DFT results

- AuAgBaSe2 (space group #67): r2SCAN+rVV10 mean Bader charge (Ag) 0.34 e, mean Bader charge (Ba) 1.44 e, mean Bader charge (Au) -0.07 e, mean Bader charge (Se) -0.86 e
- CoSr2BaO5 (space group #140): r2SCAN+U mean Bader charge (Ba) 1.57 e, mean Bader charge (Sr) 1.59 e, mean Bader charge (Co) 1.64 e, mean Bader charge (O) -1.28 e
- Pd9Mg2Ca (space group #123): r²SCAN mean Bader charge (Ca) 1.33 e, mean Bader charge (Mg) 1.62 e, mean Bader charge (Pd) -0.51 e
- SnPtSc (space group #189): r²SCAN mean Bader charge (Sc) 1.64 e, mean Bader charge (Pt) -1.81 e, mean Bader charge (Sn) 0.17 e
- SnCaSr2N (space group #123): r2SCAN+rVV10 mean Bader charge (Sr) 1.33 e, mean Bader charge (Ca) 1.37 e, mean Bader charge (Sn) -2.05 e, mean Bader charge (N) -1.98 e
- Co2Se (space group #63): r2SCAN+rVV10 mean Bader charge (Co) 0.22 e, mean Bader charge (Se) -0.44 e
- CuMgY (space group #62): r²SCAN mean Bader charge (Y) 1.43 e, mean Bader charge (Mg) 1.01 e, mean Bader charge (Cu) -2.44 e
- Ti4GdCa3O12 (space group #6): r2SCAN+U mean Bader charge (Ca) 1.60 e, mean Bader charge (Gd) 2.15 e, mean Bader charge (Ti) 2.30 e, mean Bader charge (O) -1.35 e